1. isolated neutral Na–In diatomic system, lowest electronic state found, head-on collision, by centre-of-mass energy: scalar-relativistic ωB97M-V (remark: not checked against measurements) distance of closest approach at 1000 eV 0.508 Å, distance of closest approach at 3000 eV 0.3382 Å
2. isolated neutral Li–Lu diatomic system, lowest electronic state found, head-on collision, by centre-of-mass energy: scalar-relativistic LDA (remark: not checked against measurements) distance of closest approach at 1000 eV 0.3435 Å, distance of closest approach at 3000 eV 0.2168 Å
3. an isolated pair of neutral Pt and Hg atoms, lowest electronic state found, head-on collision, by centre-of-mass energy: scalar-relativistic MP2 (remark: not checked against measurements; lacks spin-orbit coupling, which matters here) distance of closest approach at 1 eV 2.058 Å, distance of closest approach at 3 eV 1.956 Å, distance of closest approach at 10 eV 1.777 Å, distance of closest approach at 30 eV 1.562 Å, distance of closest approach at 100 eV 1.295 Å
4. isolated neutral Lu–Ir diatomic system, lowest electronic state found, head-on collision, by centre-of-mass energy: scalar-relativistic CCSD(T) (remark: not checked against measurements; less sure, as one determinant describes the pair poorly) distance of closest approach at 300 eV 0.977 Å
5. isolated neutral Na–Pt diatomic system, lowest electronic state found, head-on collision, by centre-of-mass energy: scalar-relativistic Hartree-Fock (remark: not checked against measurements) distance of closest approach at 300 eV 0.765 Å, distance of closest approach at 1000 eV 0.540 Å, distance of closest approach at 3000 eV 0.3711 Å
6. isolated neutral F–Ca diatomic system, lowest electronic state found, head-on collision, by centre-of-mass energy: scalar-relativistic MP2 (remark: not checked against measurements) distance of closest approach at 1000 eV 0.3718 Å, distance of closest approach at 3000 eV 0.2278 Å
7. isolated neutral Cs–Pt diatomic system, lowest electronic state found, head-on collision, by centre-of-mass energy: scalar-relativistic PBE0 (remark: not checked against measurements; lacks spin-orbit coupling, which matters here) distance of closest approach at 1 eV 1.967 Å, distance of closest approach at 3 eV 1.887 Å, distance of closest approach at 10 eV 1.728 Å, distance of closest approach at 30 eV 1.526 Å, distance of closest approach at 100 eV 1.269 Å
8. isolated neutral He–N diatomic system, lowest electronic state found, head-on collision, by centre-of-mass energy: scalar-relativistic Hartree-Fock (remark: not checked against measurements) distance of closest approach at 1 eV 1.686 Å, distance of closest approach at 3 eV 1.368 Å, distance of closest approach at 10 eV 0.778 Å, distance of closest approach at 30 eV 0.556 Å, distance of closest approach at 100 eV 0.377 Å, distance of closest approach at 300 eV 0.2357 Å
9. isolated neutral Fe–In diatomic system, lowest electronic state found, head-on collision, by centre-of-mass energy: scalar-relativistic r²SCAN (remark: not checked against measurements) distance of closest approach at 1 eV 1.954 Å, distance of closest approach at 3 eV 1.831 Å, distance of closest approach at 10 eV 1.613 Å, distance of closest approach at 30 eV 1.376 Å, distance of closest approach at 100 eV 1.096 Å, distance of closest approach at 300 eV 0.842 Å
10. an isolated pair of neutral Na and Zn atoms, lowest electronic state found, head-on collision, by centre-of-mass energy: scalar-relativistic PBE0 (remark: not checked against measurements) distance of closest approach at 1000 eV 0.4325 Å, distance of closest approach at 3000 eV 0.2851 Å
11. an isolated pair of neutral Ti and Zn atoms, lowest electronic state found, head-on collision, by centre-of-mass energy: scalar-relativistic CCSD(T) (remark: not checked against measurements) distance of closest approach at 1000 eV 0.521 Å, distance of closest approach at 3000 eV 0.3593 Å
12. isolated neutral N–Ge diatomic system, lowest electronic state found, head-on collision, by centre-of-mass energy: scalar-relativistic MP2 (remark: not checked against measurements) distance of closest approach at 1000 eV 0.3838 Å, distance of closest approach at 3000 eV 0.2392 Å